Computed values

formula  space group  case  functional  remark  result  expt.
Al2LuLaO6  P4/mmm, No. 123  pressure: 6 GPa  DFT-r2SCAN  -  V/N 10.0 Å3/atom  -
Ru8V  I4/mmm, No. 139  -  PET-OMat-S (machine-learned potential)  -  heat of formation 0.05 eV per atom  -
SO2  Aea2, No. 41  pressure: 3 GPa  EV93  -  computed Eg 2.53 eV  -
Al3InSbAs3  P3m1, No. 156  -  PET-OMat-S (machine-learned potential)  -  V/N 26.6 Å3/atom  -
Ga2Ti  Cmmm, No. 65  [010] axis strained uniaxially by -2.4%  DFT-PBEsol  -  average DOS within approximately ±0.2 eV of the Fermi level 0.378 states/eV per atom; strain energy Es 5.217 meV/atom; tension-positive uniaxial stress -4.200 GPa  -
Cu4RuNb  F-43m, No. 216  -  BLYP  -  heat of formation 0.03 eV per atom  -
SnGaMn6  P4/mmm, No. 123  -  DFT-PBEsol  not the ground state; doubtful: the cells may be in different spin or electronic states, so their differences needn't come from the stated change  density ρ 8.453 g/cc; average nearest-neighbor distance 2.553 Å; a-axis lattice constant 3.798 Å; cell parameter along the c axis 7.056 Å; average of the 8 shortest interatomic distances from the Sn site 2.674 Å  -
FeLa  Cmcm, No. 63  -  DFT-PBEsol  doubtful: it relaxed to a cell whose proportions differ from the given one's by over 8%  average DOS within approximately ±0.2 eV of the Fermi level 1.069 states/eV per atom; mean carrier speed at the Fermi energy 2.372 10⁵ m/s; degree of spin polarisation around EF -43.25 %; polycrystalline shear modulus in the Voigt-Reuss-Hill approximation 14.47 GPa; Young's modulus (Voigt–Reuss–Hill average) 39.41 GPa; largest on-site spin moment 1.192 Bohr magnetons  -
BiSbSe3  -  sheet  r²SCAN+rVV10  -  ionization energy 5.74 eV  -
Al2Ir2FeMnHf2  P-4m2, No. 115  -  r²SCAN+rVV10  doubtful  polycrystalline shear modulus in the Voigt-Reuss-Hill approximation 66.43 GPa; Young's modulus (Voigt–Reuss–Hill average) 177.2 GPa; C11 297.6 GPa; C12 77.63 GPa; C13 159.2 GPa; C33 213.2 GPa  -
NiMnSe2O8  P-3m1, No. 164  -  MACE-MPA-0 (machine-learned potential)  not the ground state  wavenumber of the lowest-lying optical phonon at the Brillouin zone centre (negative if imaginary) 27.70 cm⁻¹  -
Ni3Co  P-6m2, No. 187  biaxial ε∥ = +0.5%, (0001) plane  DFT-PBEsol  -  total magnetic moment per atom 0.87 μ_B/atom  unstrained Co0.25Ni0.75 (alloy, Fm-3m): saturation moment per atom = 0.89 μB
Al2Mn6ScGe4  P-6m2, No. 187  non-spin-polarized  DFT (LDA)  -  average DOS within approximately ±0.4 eV of the Fermi level 1.235 states/eV per atom  -
AlInB2P4  P3m1, No. 156  -4.5% biaxial (0001) strain at constant perpendicular cell length  vdW-DF-C09  -  average DOS within approximately ±0.2 eV of the Fermi level 0.217 states/eV per atom  -
Pd6MnV  P4/mmm, No. 123  -  DFT-HSE06  doubtful  V/N 15.0 Å3/atom  -
SrAgTeCl  P4/nmm  -  PBEsol+D3(BJ)  without LO-TO splitting  highest optical phonon frequency at Γ 250 cm⁻¹  -
Fe7Mn  I4/mmm, No. 139  [100]–[001] shear strain: +3.6%  DFT-PBEsol  -  total magnetic moment per atom 1.96 μ_B/atom  -
CdPd2Ba  Pmmn, No. 59  -  AM05  -  average DOS within approximately ±0.2 eV of the Fermi level 0.403 states/eV per atom  -
Ge2Pb7C3  Cm  -  DFT-r2SCAN  -  avg. 1NN shell distance (Pb site) 2.742 Å  -
HfGeN2O  Cc, No. 9  biaxial ε∥ = -1%, (001) plane  GW (G₀W₀@r²SCAN)  -  computed Eg (direct) 4.927 eV  -
LuRhIn5  P4/mmm  -  DFT-PBEsol  -  R(589 nm) 59.13 %; RI at 589 nm 3.365; optical extinction coefficient at a wavelength of 589 nm 3.726; RI at 193 nm 0.915; optical extinction coefficient at a wavelength of 193 nm 2.306  -
Cu3W  Fm-3m, No. 225  biaxial ε∥ = -2.4%, (001) plane  EAM (force field)  -  strain energy Es 2.045 meV/atom; ⟨σ∥⟩ (tension positive) -1.002 GPa  -
PtRu3  Imm2, No. 44  [100]–[010] shear strain: +3%  SevenNet-l3i5 (machine-learned potential)  -  strain energy Es 2.779 meV/atom; shear component of the stress tensor 2.057 GPa  -
ZrV3Rh12  Im-3m  -  DFT-PBEsol  -  average DOS within approximately ±0.4 eV of the Fermi level 0.748 states/eV per atom  -